Crystal	Symmetry	Theory	Volume per atom [Å³/atom]
Cs3Tl2InO6	C2/m, No. 12	PBEsol	17.5